First-principles data

- freestanding HfO₂ membrane with (011) faces and 8 cation layers, derived from the polar oIII polymorph (Pca2_1), polar axis: c, adsorbed HF: 1 per face, cell area: 37 Å²: one-shot HSE06 on r²SCAN+rVV10 orbitals and geometries (remark: not checked against measurements) bulk energy difference ΔE, parent phase minus monoclinic (P21/c) phase 71.9 meV per cation